Calculated properties

Task: estimate the r2SCAN+rVV10 result for a surface Ru atom (bonded to 9 Ru, and to B and Cl of the adsorbate; 0.1 Å above the adsorbate-free surface's top heavy atom; one of 2 alike) beside reacted BCl3 (split into BCl2 (on Ru) and Cl (on Ru)) on pristine Ru(0001) (adsorbate coverage of 0.99 per nm²) (remark: other products may be lower).
Answer: lower end of the Ru–Ru bond-length range 2.60 Å, maximum bond distance r_max(Ru–Ru) 2.80 Å, interatomic distance of the Ru-B bond (substrate to adsorbate) 2.26 Å and interatomic distance of the Ru-Cl bond (substrate to adsorbate) 2.48 Å

Q: What does HSE06 hybrid DFT give for a nearest-neighbor C_O–V_O pair in orthorhombic HfO2 [Pca21, #29] (charge -1, spin 1/2, on the O site with 3 Hf at a mean 2.10 Å and the O site with 4 Hf at a mean 2.18 Å, about C1 symmetry, nucleus: O with 3 Hf at 2.03 to 2.15 Å, 3.24 Å from the atom with the most spin) (remark: this charge is never the stable one; the electron may be partly the host's own)?
A: The ¹⁷O A_iso is -15.4 MHz, the anisotropic part b of the ¹⁷O hyperfine interaction (A∥ = a_iso + 2b) is -3.57 MHz, the CQ(¹⁷O) is 1.51 MHz, the quadrupolar asymmetry parameter ηQ is 0.71, the atomic spin population (Voronoi partitioning) is 0.048 electrons and the s-projected spin magnetization within the atom's PAW sphere is 0.002 electrons.

Q: What does DD-r2SCAN give for Hg_Ge in Ge (μ_tot(q = 0) = 2 μB, μ_tot(q = -1) = 1 μB) (remark: the spin is unsure; depends on the cell's size; such values missed their lab check)?
A: The vertical photoluminescence energy for electron capture at charge 0 is 0.50 eV, the E_opt (vertical), electron photoionization to the conduction band from charge -1 is 0.56 eV, the vertical transition energy for radiative hole capture, initial charge state -1 is 0.14 eV and the vertical photoionization energy for hole emission from charge state 0 is 0.21 eV.

Q: What does rev-vdW-DF2 give for an ordered monolayer of the phosphonic acid C12H11O3P (R-PO(OH)2 → RPO3H* + ½ H2, R = biphenyl-4-yl) on bare Cu(100) (5.26 molecules per nm², 2 per cell) (remark: not checked against measurements; a proton has passed between the heads, so the equation gives their average form)?
A: The average reaction energy per adsorbate (uncoated surface and gas as reference, negative = favourable) is -1.98 eV and the area-normalized reaction energy with respect to the uncoated substrate and the vapor (negative values favorable) is -10.4 eV/nm².

Task: estimate the HSE06-D3(BJ)//r2SCAN+rVV10 result for the reaction Hf(C2H5)3* + F* → Hf vacancy + HfF(C2H5)3(g) at a top Hf atom (originally bonded to 6 F) on amorphous HfF4 (1.39 nm² cell) (remark: not checked against measurements; one site of one small amorphous model).
Answer: desorption energy of the etching product 2.51 eV

Task: estimate the r2SCAN meta-GGA result for a Zn atom (bonded to 4 O; 2.29 Å from the defect) at interstitial H (charge -1; as H on metal; nearest metals Ga at 1.5 Å, Zn at 2.3 Å, Ga at 2.5 Å, Ga at 2.9 Å and Zn at 3.0 Å) in InGaZnO4 in the amorphous phase (remark: not checked against measurements; a learned potential made the glass; the structure isn't a minimum in HSE06; usually not the lowest form at this charge; without the cell's charged background, about 0.2 eV higher per unit of positive charge; with the core hole its sign may differ).
Answer: ΔEB(Zn 1s, initial state) with respect to the pristine-film Zn average -0.37 eV and initial-state ΔBE(Zn 1s) vs. the same atom without the defect 0.12 eV

Q: What does rev-vdW-DF2//r2SCAN+rVV10 give for the etch step *NiF + *F → NiF2(g) (the Ni is an adatom, and takes F from the terrace) on NiAl(110) with 4.3 F per nm² on its terrace (0.92 nm² cell) (remark: not checked against measurements)?
A: The reaction energy to the adsorbed products, before desorption is 0.10 eV and the reaction energy to the adsorbed product in its lowest form found is 0.10 eV.

Q: What does HSE06 ΔSCF give for an O atom (bonded to 2 Si at 1.67 to 1.68 Å with an angle of 120°; 5.9 Å from the defect's centre; 1.0 Å into the amorphous SiO2 from the interface at the Si face (0001) of 4H-SiC) at interstitial H (charge -1; 4.7 Å into the amorphous SiO2 from the interface at the C face (000-1) of 4H-SiC) in a stack of SiO2 on the polar planes of SiC (4H polytype) (remark: atoms' shifts narrowly missed their lab check; one small model of the interface)?
A: The change in the same atom's O 1s binding energy on introducing the defect is -0.51 eV.